DFT results

OH-terminated m-HfO₂(-111) (terminal OH: 2.3 nm⁻², bridging OH: 2.3 nm⁻²), Cl atom (in AlClHO; bonded to Al) of the adsorbed product of the step O-AlMeCl* + H2O → O-AlCl(OH)* + CH4 (earlier: AlMe2Cl monomer binds at O-H and loses Me as CH4), coverage 0.76 per nm² | HSE06 ΔSCF on r²SCAN+rVV10 geometries (remark: its lab check passed, but had no case like this; the product may have lower forms) | Cl 2p3/2 binding energy (referenced to the vacuum level of the adsorbate-free surface, calibrated to one measured line): 204.48 eV